Computed values

tetragonal VZrSi in P4/nmm by HSE06 => density of states within about 0.2 eV of the Fermi level 0.345 states/eV per atom
MoNi3 in P63/mmc by rSCAN => density of states within about 0.2 eV of the Fermi level 0.993 states/eV per atom, energy relative to the I4/mmm structure 36.23 meV/atom
L12 InPt3 by PBEsol => density of states within about 0.2 eV of the Fermi level 0.745 states/eV per atom, mean Fermi velocity 3.981 10⁵ m/s, Drude plasma energy (mean over directions) 4.945 eV, resistivity times mean free path, ρλ (mean over directions) 9.432 10⁻¹⁶ Ω m²
cubic titanium nitride (TiN) in Pm-3m by AM05 => density of states within about 0.2 eV of the Fermi level 0.810 states/eV per atom